| formula | space group | method | E_form [eV per atom] | observed |
|---|---|---|---|---|
| cubic Ge1 Se1 | P2_13 | DFT (r2SCAN) | -0.2 | Ge1 Se1 (Pnma): formation enthalpy -50.3 kJ/mol, or -0.26066 eV/atom (298.15 K) |